crystal; symmetry; case; theory; remark; result
trigonal In4Te2SeS; P3m1; P3m1 atomic arrangement with 0% mixed pairs; PET-OMAD-S+D3(BJ) (machine-learned potential); -; E − E(P3m1 order, 25% unlike pairs) -1.012 meV/atom
Sc3InN4; P4/mmm; -; GGA-PBEsol; -; lowest ω_opt(Γ) (< 0 if imaginary) 120.0 1/cm
Sn3S2Te; P-3m1; -; GGA-PBE; without LO-TO splitting; ω_max(Γ) 210 1/cm
tetragonal BiScAl2O6; I-42m; -; r²SCAN; without LO-TO splitting; ω_max(Γ) 781 1/cm
Pb2ZrTiO6; Amm2; -2.25% biaxial strain in the (001) plane; GGA-PBE; -; (001) out-of-plane strain 8.062 %
tetragonal Pb2ZrGeO6; I4mm; Amm2 atomic arrangement with 100% mixed pairs; GGA-PBEsol; doubtful: it includes the strain energy of another functional's geometry; E_form -2.04 eV atom⁻¹
BaFe2PbO6; P4/mmm; -2.4% biaxial strain in the (001) plane, other dimensions held; GGA-PBEsol; -; "density of electronic states g(E) within roughly 0.2 eV on either side of the Fermi level 0.300 states/eV per atom; spin polarization near the Fermi level -1.88 %; largest on-site spin moment 2.642 μB; average in-plane stress (σxx + σyy)/2 (tensile > 0) -9.306 GPa"
tetragonal NaBiTe2; P4/mmm; -; GGA-PBE; doubtful; average Fermi velocity 3.297 10⁵ m/s
orthorhombic TiVO4; Cmmm; -; LDA+U; -; "density of electronic states g(E) within roughly 0.2 eV on either side of the Fermi level 0.391 states/eV per atom; spin polarization near the Fermi level 100 %; largest on-site spin moment 1.099 μB"
monoclinic Ta2Mo2S5Se3; Pm; +1% biaxial strain parallel to (001), zero out-of-plane strain; GGA-PBE; -; calculated bandgap 0.00 eV
Hg2ZnTe3; I-4m2; -; r²SCAN; -; volume 33.1 Å^3/atom
orthorhombic Sc2ZrAs2S2; Pmmm; -; LDA; -; density of electronic states g(E) within roughly 0.2 eV on either side of the Fermi level 0.390 states/eV per atom